Computed values

We ran HSE06 on r2SCAN geometries on an O atom (bonded to 2 In and 1 Ga; 3.24 Å from the defect) at an O vacancy (charge 0; the missing O was bonded to 1 In, 1 Ga and 1 Zn; nearest metals In at 1.7 Å, Ga at 1.7 Å, Zn at 2.4 Å, Ga at 3.0 Å and Zn at 3.7 Å) in amorphous InGaZnO4 of low density (4.75 g/cm³) (remark: such values missed their lab check; a learned potential made the glass) and found that its nuclear quadrupole coupling constant C_Q of ¹⁷O is 5.43 MHz.